First-principles data

Q: What does PBEsol give for Co2Ni3 in Immm (on the lattice of Rh2Ni3)?
A: The DOS within ~0.2 eV of E<sub>F</sub> is 1.353 states/eV per atom and the spin polarization P close to the Fermi level is -75.62 %.

Q: What does r²SCAN+rVV10 give for In2BSbAs2 in Imm2 (+1% uniaxial strain along [100])?
A: The DOS within ~0.2 eV of E<sub>F</sub> is 0.109 states/eV per atom.

Q: What does PBEsol+SOC give for LiNi3C in Pm-3m?
A: The DOS within ~0.2 eV of E<sub>F</sub> is 0.897 states/eV per atom, the maximum atom-resolved spin moment is 0.155 μB and the max. abs. orbital moment on a single atom is 0.008 μB.

Q: What does r2SCAN give for Fe5Pb in P-3m1 (spins ferromagnetic)?
A: The DOS within ~0.2 eV of E<sub>F</sub> is 0.507 states/eV per atom, the spin polarization P close to the Fermi level is -32.13 % and the maximum atom-resolved spin moment is 2.913 μB.

Q: What does PBEsol give for Ru<sub>6</sub>W in C2/m, no. 12 (using the WMo<sub>6</sub> cell parameters)?
A: The DOS within ~0.2 eV of E<sub>F</sub> is 1.108 states/eV per atom.

Task: estimate the OFR2 result for Fe<sub>2</sub>V in I4/mmm, no. 139 (remark: doubtful).
Answer: DOS within ~0.2 eV of E<sub>F</sub> 0.570 states/eV per atom, average Fermi velocity 3.820 10⁵ m/s, spin polarization P close to the Fermi level 6.74 % and maximum atom-resolved spin moment 2.137 μB

Task: estimate the PBEsol result for Ta4TiAl3 in Fmmm (on the lattice of Zr4TiAl3).
Answer: DOS within ~0.2 eV of E<sub>F</sub> 0.974 states/eV per atom

Task: estimate the r²SCAN-L result for ZrHf<sub>2</sub>N<sub>2</sub> in R3m, no. 160 (pressurized to 2.5 GPa).
Answer: DOS within ~0.2 eV of E<sub>F</sub> 0.318 states/eV per atom

Q: What does r2SCAN give for Ag<sub>2</sub>Co<sub>3</sub>Ta<sub>2</sub> in R3m, no. 160?
A: The DOS within ~0.2 eV of E<sub>F</sub> is 0.776 states/eV per atom, the spin polarization P close to the Fermi level is -27.36 % and the maximum atom-resolved spin moment is 2.088 μB.

Q: What does AM05 give for CrTi<sub>2</sub>N in P6<sub>3</sub>/mmc, no. 194?
A: The DOS within ~0.2 eV of E<sub>F</sub> is 0.828 states/eV per atom, the spin polarization P close to the Fermi level is 5.70 % and the maximum atom-resolved spin moment is 2.281 μB.

Q: What does PBEsol+SOC give for ZnMn<sub>2</sub>C in R-3m, no. 166?
A: The DOS within ~0.2 eV of E<sub>F</sub> is 0.598 states/eV per atom, the maximum atom-resolved spin moment is 2.223 μB and the max. abs. orbital moment on a single atom is 0.023 μB.

Task: estimate the r²SCAN+SOC result for CoW<sub>4</sub>Nb<sub>5</sub> in P4/mmm, no. 123 (-3% equibiaxial strain in (100)) (remark: not the ground state; doubtful).
Answer: DOS within ~0.2 eV of E<sub>F</sub> 0.696 states/eV per atom

Task: estimate the r²SCAN+rVV10 result for Pt<sub>3</sub>S<sub>2</sub>Se<sub>2</sub>Te<sub>2</sub> in P3m1, no. 156 (-1.5% uniaxial deformation along [11-20]).
Answer: DOS within ~0.2 eV of E<sub>F</sub> 0.182 states/eV per atom, energy relative to the unstrained structure 1.457 meV/atom and uniaxial stress σ (positive in tension) -1.551 GPa

Q: What does PBEsol give for rhombohedral FeLaO<sub>3</sub> (+2% uniaxial deformation along [11-20], cell otherwise fixed) (remark: doubtful: the cells may differ in a second way, such as a distortion that only some of them made, so their differences needn't come from the stated change)?
A: The DOS within ~0.2 eV of E<sub>F</sub> is 0.532 states/eV per atom, the spin polarization P close to the Fermi level is -65.57 % and the energy relative to the unstrained structure is 3.299 meV/atom.

Q: What does SOGGA give for PbCoMn<sub>2</sub> in F-43m, no. 216?
A: The DOS within ~0.2 eV of E<sub>F</sub> is 1.320 states/eV per atom, the average Fermi velocity is 2.115 10⁵ m/s, the spin polarization P close to the Fermi level is -51.40 %, the c<sub>11</sub> is 93.04 GPa, the c<sub>12</sub> is 101.7 GPa and the c<sub>44</sub> is 62.63 GPa.

Task: estimate the LDA result for AlPdAg<sub>5</sub> in P1, no. 1 (pressurized to 8 GPa).
Answer: DOS within ~0.2 eV of E<sub>F</sub> 0.296 states/eV per atom